Relaxed structures from a DFT study of the reaction SiH2Cl2(g) → SiH2Cl* + Cl* (dissociative adsorption; SiH2Cl goes to the In adatom and Cl to the In rest atom) at an adatom and the nearest rest atom (bare In and bare In) on clean InN(0001)-2×2 with In adatoms

They can include metastable forms and reference structures, such as a clean host or a free molecule. Learned potentials proposed many of the starting structures, and made any amorphous part.

A slab (B3Cl2F9H11In51N48Si, net moment 1 μB), relaxed in r2SCAN+rVV10 with the first 45 atoms held:
125
Lattice="12.2549 0 0 -6.1275 10.6131 0 0 0 30" pbc="T T F"
F 3.507 1.156 6
F 9.5 2.459 6
F -0.753 3.46 6
F -2.62 4.693 6
F 3.373 5.997 6
F 5.375 6.998 6
F 3.507 8.231 6
F -2.754 9.535 6
F -0.753 10.536 6
B 4.085 0 6.457
B -2.042 3.538 6.457
B 4.085 7.075 6.457
H 10.213 0 6.987
H 1.021 1.769 6.987
H 7.149 1.769 6.987
H 4.085 3.538 6.987
H 1.021 5.307 6.987
H 7.149 5.307 6.987
H -2.043 7.075 6.987
H -5.106 8.844 6.987
H 1.021 8.844 6.987
N 4.085 0 7.997
N 10.213 0 7.997
N 1.021 1.769 7.997
N 7.149 1.769 7.997
N -2.042 3.538 7.997
N 4.085 3.538 7.997
N 1.021 5.307 7.997
N 7.149 5.307 7.997
N -2.043 7.075 7.997
N 4.085 7.075 7.997
N -5.106 8.844 7.997
N 1.021 8.844 7.997
In 2.042 0 8.685
In 8.17 0 8.685
In -1.021 1.769 8.685
In 5.106 1.769 8.685
In 2.042 3.538 8.685
In 8.17 3.538 8.685
In -1.021 5.307 8.685
In 5.106 5.307 8.685
In -4.085 7.075 8.685
In 2.042 7.075 8.685
In -1.021 8.844 8.685
In 5.106 8.844 8.685
N 2.028 0.008 10.846
N -1.005 1.76 10.846
N 5.109 1.778 10.839
N 2.038 3.531 10.838
N 8.157 3.546 10.847
N -1.016 5.315 10.846
N 5.118 5.298 10.847
N 2.03 7.08 10.85
N 8.167 7.071 10.839
N -1.011 8.838 10.85
N 5.113 8.853 10.839
N 2.043 10.61 10.835
In 4.081 0.004 11.516
In 10.218 0 11.544
In 7.147 1.77 11.539
In 4.084 3.538 11.545
In 10.213 3.532 11.513
In 1.023 5.304 11.549
In -2.043 7.077 11.548
In 4.089 7.077 11.515
In -5.107 8.848 11.547
In 1.022 1.768 11.589
In 7.147 5.307 11.582
In 1.023 8.847 11.574
N 4.079 0.007 13.675
N 7.146 1.768 13.689
N 4.078 3.534 13.697
N 10.213 3.526 13.675
N 1.022 5.301 13.711
N -2.044 7.076 13.712
N 4.089 7.078 13.674
N -5.107 8.847 13.7
N 4.094 10.611 13.695
N 1.024 1.768 13.772
N 7.143 5.308 13.767
N 1.027 8.855 13.756
In 8.197 0.037 14.399
In 5.106 1.767 14.409
In 11.206 1.766 14.419
In 8.187 3.508 14.391
In 2.062 3.554 14.422
In -1.031 5.288 14.378
In 5.062 5.306 14.405
In -4.082 7.105 14.404
In 2.067 7.06 14.381
In 5.106 8.84 14.417
In -1.047 8.865 14.381
In -4.064 10.584 14.423
N 5.101 1.768 16.511
N -1.043 5.279 16.519
N 5.111 8.83 16.52
N 8.21 0.046 16.579
N 11.203 1.764 16.603
N 8.185 3.508 16.573
N 2.051 3.573 16.62
N 5.052 5.296 16.588
N -4.07 7.099 16.602
N 2.063 7.068 16.574
N -1.042 8.874 16.577
N -4.065 10.575 16.606
In 1.026 1.757 17.009
In 7.128 5.295 16.959
In 1.037 8.875 16.964
In 1.008 5.34 17.293
In -2.019 7.092 17.254
In 7.147 1.767 17.394
In 10.179 3.494 17.442
In 4.089 7.067 17.433
In 4.097 10.597 17.442
In 4.08 0.019 17.459
In 4.087 3.524 17.461
In 7.141 8.843 17.457
In 5.179 1.771 19.394
In -1.066 5.274 19.402
In 5.086 8.821 19.412
Cl 0.748 1.767 20.07
Cl 2.25 4.505 21.358
H 3.257 1.8 21.504
Si 1.964 2.505 21.57
H 1.225 2.261 22.821

A slab (B3Cl2F9H11In51N48Si, net moment 1 μB), relaxed in r2SCAN+rVV10 with the first 45 atoms held:
125
Lattice="12.2549 0 0 -6.1275 10.6131 0 0 0 30" pbc="T T F"
F 3.507 1.156 6
F 9.5 2.459 6
F -0.753 3.46 6
F -2.62 4.693 6
F 3.373 5.997 6
F 5.375 6.998 6
F 3.507 8.231 6
F -2.754 9.535 6
F -0.753 10.536 6
B 4.085 0 6.457
B -2.042 3.538 6.457
B 4.085 7.075 6.457
H 10.213 0 6.987
H 1.021 1.769 6.987
H 7.149 1.769 6.987
H 4.085 3.538 6.987
H 1.021 5.307 6.987
H 7.149 5.307 6.987
H -2.043 7.075 6.987
H -5.106 8.844 6.987
H 1.021 8.844 6.987
N 4.085 0 7.997
N 10.213 0 7.997
N 1.021 1.769 7.997
N 7.149 1.769 7.997
N -2.042 3.538 7.997
N 4.085 3.538 7.997
N 1.021 5.307 7.997
N 7.149 5.307 7.997
N -2.043 7.075 7.997
N 4.085 7.075 7.997
N -5.106 8.844 7.997
N 1.021 8.844 7.997
In 2.042 0 8.685
In 8.17 0 8.685
In -1.021 1.769 8.685
In 5.106 1.769 8.685
In 2.042 3.538 8.685
In 8.17 3.538 8.685
In -1.021 5.307 8.685
In 5.106 5.307 8.685
In -4.085 7.075 8.685
In 2.042 7.075 8.685
In -1.021 8.844 8.685
In 5.106 8.844 8.685
N 2.03 0.005 10.846
N 8.169 0 10.84
N -1.01 1.765 10.841
N 5.108 1.773 10.845
N 2.045 3.531 10.834
N 8.159 3.543 10.848
N -1.02 5.312 10.846
N 5.117 5.293 10.847
N 2.028 7.082 10.849
N 8.169 7.074 10.836
N 5.117 8.857 10.839
N -1.016 8.838 10.856
In 4.076 0.003 11.531
In 10.222 0.006 11.544
In 7.144 1.775 11.546
In 10.212 3.531 11.526
In 1.021 5.301 11.538
In 4.091 7.078 11.501
In 1.019 1.768 11.572
In 4.086 3.533 11.555
In 7.152 5.31 11.571
In -2.045 7.071 11.552
In -5.104 8.847 11.554
In 1.02 8.849 11.571
N 4.064 0.002 13.704
N 10.229 0.011 13.693
N 1.015 1.772 13.735
N 7.142 1.78 13.706
N 4.088 3.524 13.715
N 10.21 3.524 13.692
N 1.024 5.29 13.692
N 7.155 5.318 13.744
N -2.049 7.062 13.717
N 4.097 7.08 13.656
N -5.103 8.845 13.707
N 1.024 8.855 13.758
In 8.205 0.041 14.378
In 5.106 1.754 14.415
In 11.226 1.771 14.445
In 2.049 3.537 14.417
In 8.182 3.533 14.402
In -1.017 5.284 14.386
In 5.085 5.316 14.381
In 2.074 7.044 14.351
In -4.085 7.101 14.43
In -1.054 8.845 14.372
In 5.103 8.844 14.407
In -4.104 10.608 14.433
N -1.001 5.268 16.527
N 5.069 5.314 16.542
N 2.078 7.065 16.531
N 5.104 8.847 16.507
N 8.196 0.057 16.56
N 5.098 1.739 16.577
N 11.208 1.783 16.611
N 2.062 3.56 16.578
N 8.161 3.55 16.588
N -4.065 7.103 16.627
N -1.047 8.841 16.584
N -4.133 10.609 16.604
In 1.051 8.858 16.9
In 7.111 5.333 17.083
In 1.001 1.797 17.254
In 4.086 3.527 17.296
In 1.067 5.34 17.322
In -2.013 7.035 17.296
In -2.132 10.589 17.322
In 10.221 0.007 17.423
In 7.18 1.803 17.366
In 10.172 3.515 17.415
In 4.091 7.084 17.417
In 7.123 8.849 17.468
In -0.837 5.061 19.444
In 5.055 8.86 19.41
In 5.54 0.942 19.503
Cl 1.357 2.144 19.653
Si 4.64 3.982 19.839
Cl 6.578 4.941 19.824
H 3.795 4.929 20.607
H 4.919 2.868 20.827

A slab (B3Cl2F9H11In51N48Si), relaxed in r2SCAN+rVV10 with the first 45 atoms held:
125
Lattice="12.2549 0 0 -6.1275 10.6131 0 0 0 30" pbc="T T F"
F 3.507 1.156 6
F 9.5 2.459 6
F -0.753 3.46 6
F -2.62 4.693 6
F 3.373 5.997 6
F 5.375 6.998 6
F 3.507 8.231 6
F -2.754 9.535 6
F -0.753 10.536 6
B 4.085 0 6.457
B -2.042 3.538 6.457
B 4.085 7.075 6.457
H 10.213 0 6.987
H 1.021 1.769 6.987
H 7.149 1.769 6.987
H 4.085 3.538 6.987
H 1.021 5.307 6.987
H 7.149 5.307 6.987
H -2.043 7.075 6.987
H -5.106 8.844 6.987
H 1.021 8.844 6.987
N 4.085 0 7.997
N 10.213 0 7.997
N 1.021 1.769 7.997
N 7.149 1.769 7.997
N -2.042 3.538 7.997
N 4.085 3.538 7.997
N 1.021 5.307 7.997
N 7.149 5.307 7.997
N -2.043 7.075 7.997
N 4.085 7.075 7.997
N -5.106 8.844 7.997
N 1.021 8.844 7.997
In 2.042 0 8.685
In 8.17 0 8.685
In -1.021 1.769 8.685
In 5.106 1.769 8.685
In 2.042 3.538 8.685
In 8.17 3.538 8.685
In -1.021 5.307 8.685
In 5.106 5.307 8.685
In -4.085 7.075 8.685
In 2.042 7.075 8.685
In -1.021 8.844 8.685
In 5.106 8.844 8.685
N 2.029 0.007 10.845
N -1.008 1.762 10.845
N 5.111 1.778 10.84
N 2.037 3.531 10.834
N 8.16 3.546 10.846
N -1.016 5.315 10.841
N 5.118 5.299 10.846
N 2.029 7.08 10.847
N 8.166 7.071 10.836
N -1.01 8.838 10.847
N 5.112 8.854 10.841
N 2.041 10.606 10.835
In 4.083 0.002 11.52
In 10.216 0.003 11.546
In 7.15 1.77 11.54
In -2.039 3.537 11.521
In 4.082 3.538 11.545
In 1.021 5.305 11.548
In -2.042 7.076 11.545
In 4.085 7.076 11.517
In -5.105 8.848 11.548
In 1.022 1.768 11.587
In 7.149 5.307 11.582
In 1.021 8.844 11.582
N 4.08 0.005 13.677
N 10.216 0.004 13.696
N 7.155 1.768 13.687
N -2.035 3.537 13.68
N 4.075 3.537 13.692
N 1.021 5.299 13.697
N -2.045 7.078 13.694
N 4.084 7.075 13.675
N -5.105 8.849 13.699
N 1.023 1.77 13.761
N 7.149 5.308 13.762
N 1.022 8.846 13.76
In 8.19 0.028 14.406
In 5.109 1.769 14.395
In 11.208 1.773 14.421
In 8.195 3.51 14.397
In 2.054 3.56 14.43
In -1.024 5.307 14.407
In 5.069 5.305 14.399
In 2.059 7.044 14.398
In -4.07 7.106 14.411
In 5.103 8.841 14.4
In -1.057 8.853 14.401
In -4.067 10.593 14.422
N 5.117 1.778 16.492
N -1.028 5.319 16.51
N 5.096 8.84 16.504
N 8.194 0.029 16.588
N 11.203 1.774 16.601
N 8.199 3.51 16.578
N 2.053 3.566 16.611
N 5.064 5.299 16.581
N 2.056 7.041 16.579
N -4.077 7.109 16.595
N -1.06 8.863 16.583
N -4.061 10.583 16.606
In 1.023 1.764 17.036
In 7.144 5.302 16.963
In 1.019 8.843 16.964
In 4.1 0.025 17.441
In 10.219 0.001 17.416
In 7.155 1.773 17.386
In -2.04 3.545 17.436
In 4.085 3.526 17.418
In 1.01 5.313 17.421
In -2.044 7.095 17.401
In 4.076 7.06 17.413
In 7.128 8.849 17.399
In 5.17 1.798 19.388
In -1.048 5.336 19.381
In 5.054 8.801 19.372
Cl 0.957 1.86 19.932
H -3.653 9.964 20.041
Si 1.815 0.272 20.971
H -5.387 10.313 21.802
Cl 3.219 1.085 22.233

A slab (B3Cl2F9H11In51N48Si), relaxed in r2SCAN+rVV10 with the first 45 atoms held:
125
Lattice="12.2549 0 0 -6.1275 10.6131 0 0 0 30" pbc="T T F"
F 3.507 1.156 6
F 9.5 2.459 6
F -0.753 3.46 6
F -2.62 4.693 6
F 3.373 5.997 6
F 5.375 6.998 6
F 3.507 8.231 6
F -2.754 9.535 6
F -0.753 10.536 6
B 4.085 0 6.457
B -2.042 3.538 6.457
B 4.085 7.075 6.457
H 10.213 0 6.987
H 1.021 1.769 6.987
H 7.149 1.769 6.987
H 4.085 3.538 6.987
H 1.021 5.307 6.987
H 7.149 5.307 6.987
H -2.043 7.075 6.987
H -5.106 8.844 6.987
H 1.021 8.844 6.987
N 4.085 0 7.997
N 10.213 0 7.997
N 1.021 1.769 7.997
N 7.149 1.769 7.997
N -2.042 3.538 7.997
N 4.085 3.538 7.997
N 1.021 5.307 7.997
N 7.149 5.307 7.997
N -2.043 7.075 7.997
N 4.085 7.075 7.997
N -5.106 8.844 7.997
N 1.021 8.844 7.997
In 2.042 0 8.685
In 8.17 0 8.685
In -1.021 1.769 8.685
In 5.106 1.769 8.685
In 2.042 3.538 8.685
In 8.17 3.538 8.685
In -1.021 5.307 8.685
In 5.106 5.307 8.685
In -4.085 7.075 8.685
In 2.042 7.075 8.685
In -1.021 8.844 8.685
In 5.106 8.844 8.685
N 2.028 0.007 10.847
N -1.008 1.76 10.847
N 5.113 1.777 10.841
N 2.039 3.532 10.834
N 8.157 3.546 10.847
N -1.017 5.317 10.841
N 5.12 5.3 10.847
N 2.03 7.084 10.847
N 8.166 7.07 10.837
N -1.007 8.837 10.847
N 5.111 8.853 10.841
N 2.04 10.607 10.836
In 4.084 0 11.515
In 10.214 0 11.546
In 7.151 1.77 11.545
In -2.042 3.538 11.515
In 4.086 3.539 11.542
In 1.022 5.307 11.542
In -2.042 7.079 11.545
In 4.085 7.075 11.518
In -5.107 8.845 11.546
In 1.022 1.77 11.586
In 7.149 5.307 11.586
In 1.022 8.845 11.586
N 4.083 0.002 13.672
N 7.157 1.77 13.696
N -2.04 3.537 13.673
N 4.082 3.536 13.69
N 1.022 5.303 13.69
N -2.045 7.082 13.696
N 4.084 7.073 13.677
N 7.146 8.843 13.697
N 4.086 10.61 13.698
N 1.025 1.775 13.765
N 7.152 5.309 13.769
N 1.022 8.848 13.769
In 8.19 0.03 14.415
In 5.106 1.766 14.394
In 11.202 1.772 14.403
In 8.197 3.513 14.403
In 2.062 3.571 14.422
In -1.023 5.305 14.395
In 5.07 5.305 14.403
In 2.06 7.043 14.403
In -4.069 7.108 14.415
In 5.102 8.836 14.408
In -1.056 8.855 14.404
In -4.066 10.587 14.402
N 5.109 1.763 16.492
N -1.027 5.306 16.493
N 5.101 8.836 16.513
N 8.194 0.035 16.606
N 11.199 1.769 16.586
N 8.206 3.516 16.595
N 2.067 3.578 16.604
N 5.068 5.296 16.585
N 2.053 7.037 16.585
N -4.067 7.113 16.606
N -1.059 8.864 16.595
N -4.068 10.583 16.586
In 1.026 1.777 16.964
In 7.144 5.309 16.965
In 1.025 8.842 16.965
In 4.074 0.021 17.442
In 10.228 -0.001 17.421
In 7.135 1.785 17.361
In -2.019 3.54 17.442
In 4.097 3.519 17.446
In 1.001 5.308 17.445
In -2.022 7.072 17.362
In 4.077 7.061 17.411
In -5.115 8.858 17.421
In 5.141 1.741 19.411
In -1.06 5.322 19.411
In 5.083 8.802 19.39
H 1.581 2.73 19.791
H 2.809 4.85 20.306
Si 2.12 3.655 20.805
Cl 3.413 2.583 22.021
Cl 0.557 4.233 22.036

A slab (B3Cl2F9H11In51N48Si), relaxed in r2SCAN+rVV10 with the first 45 atoms held:
125
Lattice="12.2549 0 0 -6.1275 10.6131 0 0 0 30" pbc="T T F"
F 3.507 1.156 6
F 9.5 2.459 6
F -0.753 3.46 6
F -2.62 4.693 6
F 3.373 5.997 6
F 5.375 6.998 6
F 3.507 8.231 6
F -2.754 9.535 6
F -0.753 10.536 6
B 4.085 0 6.457
B -2.042 3.538 6.457
B 4.085 7.075 6.457
H 10.213 0 6.987
H 1.021 1.769 6.987
H 7.149 1.769 6.987
H 4.085 3.538 6.987
H 1.021 5.307 6.987
H 7.149 5.307 6.987
H -2.043 7.075 6.987
H -5.106 8.844 6.987
H 1.021 8.844 6.987
N 4.085 0 7.997
N 10.213 0 7.997
N 1.021 1.769 7.997
N 7.149 1.769 7.997
N -2.042 3.538 7.997
N 4.085 3.538 7.997
N 1.021 5.307 7.997
N 7.149 5.307 7.997
N -2.043 7.075 7.997
N 4.085 7.075 7.997
N -5.106 8.844 7.997
N 1.021 8.844 7.997
In 2.042 0 8.685
In 8.17 0 8.685
In -1.021 1.769 8.685
In 5.106 1.769 8.685
In 2.042 3.538 8.685
In 8.17 3.538 8.685
In -1.021 5.307 8.685
In 5.106 5.307 8.685
In -4.085 7.075 8.685
In 2.042 7.075 8.685
In -1.021 8.844 8.685
In 5.106 8.844 8.685
N 2.029 0.008 10.846
N -1.007 1.762 10.846
N 5.111 1.777 10.84
N 2.039 3.531 10.834
N 8.16 3.545 10.847
N -1.016 5.316 10.841
N 5.118 5.298 10.846
N 2.029 7.081 10.847
N 8.166 7.071 10.836
N -1.009 8.838 10.847
N 5.111 8.853 10.841
N 2.041 10.607 10.836
In 4.083 0.002 11.52
In 10.216 0.003 11.546
In 7.15 1.77 11.543
In -2.039 3.537 11.52
In 4.083 3.537 11.546
In 1.022 5.305 11.547
In -2.041 7.077 11.545
In 4.085 7.075 11.516
In -5.106 8.848 11.547
In 1.022 1.769 11.588
In 7.149 5.306 11.58
In 1.021 8.844 11.582
N 4.081 0.004 13.677
N 10.218 0.004 13.696
N 7.153 1.767 13.692
N -2.034 3.538 13.679
N 4.078 3.533 13.694
N 1.022 5.299 13.696
N -2.044 7.078 13.695
N 4.084 7.073 13.673
N -5.107 8.848 13.697
N 1.025 1.772 13.764
N 7.15 5.308 13.759
N 1.022 8.847 13.761
In 8.193 0.028 14.406
In 5.107 1.766 14.403
In 11.209 1.774 14.42
In 8.196 3.512 14.394
In 2.058 3.563 14.432
In -1.022 5.307 14.407
In 5.07 5.303 14.398
In 2.059 7.044 14.397
In -4.072 7.106 14.408
In 5.102 8.838 14.401
In -1.057 8.854 14.402
In -4.067 10.591 14.418
N 5.114 1.768 16.503
N -1.024 5.317 16.51
N 5.097 8.835 16.503
N 8.202 0.027 16.59
N 11.208 1.777 16.604
N 8.204 3.512 16.576
N 2.062 3.571 16.616
N 5.067 5.293 16.578
N 2.055 7.042 16.578
N -4.078 7.111 16.591
N -1.06 8.863 16.585
N -4.065 10.582 16.601
In 1.031 1.768 17.018
In 7.145 5.303 16.963
In 1.021 8.845 16.963
In 10.231 -0.001 17.419
In 7.16 1.774 17.37
In -2.036 3.546 17.444
In 4.092 3.526 17.445
In 1.013 5.314 17.427
In -2.048 7.092 17.388
In 4.079 7.055 17.4
In 7.132 8.85 17.418
In 4.084 0.014 17.452
In 5.188 1.762 19.372
In -1.051 5.355 19.376
In 5.064 8.791 19.375
Cl 0.81 1.902 20.102
H 3.346 1.833 21.482
Cl -3.898 9.785 21.511
Si 2.024 1.188 21.611
H 1.329 1.537 22.863
